1. Mo deposition on an Mo(110) substrate by thermal ALD with sequential exposures to MoO2I2 and then Zn(C2H5)2, doses: 10 Pa for 2 s then 100 Pa for 10 s, with 5 s purges: a mean-field microkinetic model on r2SCAN+rVV10//rev-vdW-DF2 (worse than guessing on published processes) (remark: this model missed its lab check; saturation is unsure, as dense layers rebuild the surface; no growth of Mo, with solid Mo2C favoured; that may be false, as this functional puts deposition too far uphill) net Mo atom uptake per ALD cycle at 100 °C 0.00 atoms/nm²